Simulation summary

Compound & Space group & Method & Remark & Energy of mixing from Ru2CuAl3 and Pt2CuAl3 in the P4/mmm structure [meV/atom] \\
\hline
RuPt$_3$Cu$_2$Al$_6$ & I4mm, no. 107 & LAK & doubtful: it includes the strain energy of another functional's geometry & -18.81 \\
RuPtCuAl3 & I4/mmm & PET-MAD-S 1.6 (machine-learned potential) & doubtful: the cell and its end members may not have kept one structure & -27.62 \\